Simulation summary

surface reaction BH2I_ads → BHI_ads + H_ads on single-crystal Mo(321) by r2SCAN+rVV10//rev-vdW-DF2 (remark: the same calculation in rev-vdW-DF2 missed its lab check) -> activation barrier relative to the adsorbed reactant 0.66 eV, saddle-point energy with respect to the gaseous reactant -2.98 eV
surface reaction C2H5_ads → CH3CH_ads + H_ads on single-crystal Ru(10-15) by RPBE//rev-vdW-DF2 -> activation barrier relative to the adsorbed reactant 0.41 eV